Simulation summary

* rhombohedral Co2 Fe2 In1 Sn1 Ti2 (No. 166): DFT (r2SCAN) largest atomic moment 2.12 μB, lead of parallel spins over the best other order -59.5 meV per magnetic atom